Computed values

## monoclinic Sc5AlN6 in C2/m, monoclinic
DFT-PBE results
VRH shear modulus G: 151.8 GPa
Young's modulus (Voigt–Reuss–Hill average): 364.6 GPa

## TaNb3N4 in Imm2
PET-MAD-S 1.6 (machine-learned potential) results
VRH shear modulus G: 178.0 GPa
Young's modulus (Voigt–Reuss–Hill average): 427.8 GPa